Computed values

compound; space group; system; method; remark; result
Ca6Pd5Ag (010); Cmmm; 22.3 Å film; r2SCAN+SOC; doubtful: it includes the strain energy of another functional's geometry; surface formation energy 0.78 J m-2
Sn2GeSi3N8; Cm; C atom occupying a N lattice site (site 1 of 6), 1 in 16; DFT-PBEsol; -; "net spin magnetic moment per cell 0.957 μ_B; maximum spin magnetic moment on a single atom 0.226 μ_B"